Calculated properties

(0 0 1) rock salt ThN surface (Fm-3m), 12.8 Å film / HSE06 (remark: doubtful: it includes the strain energy of another functional's geometry) / surface energy: 1.27 J/m²
(1 1 0) anti-PbCl2-type Rb₂Te surface, 9.4 Å film / r2SCAN+SOC (remark: doubtful: it includes the strain energy of another functional's geometry) / surface energy: 0.20 J/m²